Computed values

According to r2SCAN meta-GGA, Ge3 Pb1 Si8 (P3m1) has a formation energy per atom of 0.12 eV/atom.

At the r2SCAN meta-GGA level, Ag3 Li1 S1 Se3 Ti1 (R3m) shows a formation energy per atom of -0.74 eV/atom.

According to r²SCAN+rVV10, B2 Ni1 Re1 (Amm2) has a formation energy per atom of -0.22 eV/atom.

According to r2SCAN meta-GGA, In1 Os2 Ta1 (Fm-3m) has a formation energy per atom of -0.15 eV/atom.

According to rVV10, Al1 Ge1 Te3 (P-31m) has a formation energy per atom of -0.21 eV/atom.

According to MS-PBEl, As2 Se4 Sr1 (P1) has a formation energy per atom of -0.64 eV/atom.

According to WC, Ge1 Pt1 Te1 (Pmn21) has a formation energy per atom of -0.47 eV/atom.

According to MS-PBEl, Mg2Y2Cu2As3P (Cm) (remark: doubtful: it includes the strain energy of another functional's geometry) has a formation energy per atom of -0.88 eV/atom.

At the MS0 level, ScRuRhGa (F-43m) shows a formation energy per atom of -0.76 eV/atom.

At the r2SCAN meta-GGA level, Mn4S3Se (Cm) (remark: not the ground state) shows a formation energy per atom of -1.01 eV/atom.

According to HSE06 hybrid DFT, CoAl4 (R-3m) (remark: doubtful: the run may have ended in a false, metastable or unconverged electronic or spin state) has a formation energy per atom of -0.10 eV/atom. In experiments on CoAl4 (γ), the formation enthalpy is -161 kJ/mol.

At the PET-MAD-S 1.6 (machine-learned potential) level, wurtzite LaN (P63mc) (remark: doubtful: it relaxed to a cell whose proportions differ from the given one's by over 8%) shows a formation energy per atom of -1.57 eV/atom. In experiments on LaN (rock salt, Fm-3m), the formation enthalpy is -302 kJ/mol.

At the DFT (PBEsol) level, Al1 Ga5 Mn4 Ru2 (I4mm) (remark: not the ground state; doubtful: it relaxed to a cell whose proportions differ from the given one's by over 8%) shows a formation energy per atom of -0.19 eV/atom.

At the optB88-vdW level, Cu2InGaSe4 (I-42m) shows a formation energy per atom of -0.44 eV/atom.

At the PET-OMat-S (machine-learned potential) level, Al1 Sc1 Sn1 (Cmcm) shows a formation energy per atom of -0.39 eV/atom.

At the RPA@r²SCAN level, As1 B1 Ga3 N3 (P3m1) shows a formation energy per atom of -0.47 eV/atom.

At the HSE06 hybrid DFT level, Ag2 Al1 Ga1 S4 (I-4) shows a formation energy per atom of -0.76 eV/atom.

According to HSE06 hybrid DFT, Ag3 K1 Na2 P1 Sb1 (R3m) has a formation energy per atom of -0.35 eV/atom.

At the PET-OMAD-S (machine-learned potential) level, Al1 Ga3 Te6 (P1) shows a formation energy per atom of -0.29 eV/atom.

At the HSE06 hybrid DFT level, Ca1 La1 Nb1 O6 Zn1 (P1) shows a formation energy per atom of -2.84 eV/atom.

At the PET-OMat-S (machine-learned potential) level, Hg5 Mg2 S1 Te6 (R3m) shows a formation energy per atom of -0.36 eV/atom.

According to MS1, As1 Cs3 Ga3 H3 Sb2 (R3) has a formation energy per atom of -0.37 eV/atom.

At the DFT (PBEsol) level, Ag1 Ba1 Si6 (P4/mmm) shows a formation energy per atom of 0.01 eV/atom.

According to r²SCAN+D4, AlAs (aluminum arsenide) (Pa-3) has a formation energy per atom of -0.44 eV/atom. Experimentally, AlAs (F-43m) has a formation enthalpy of -120 kJ/mol.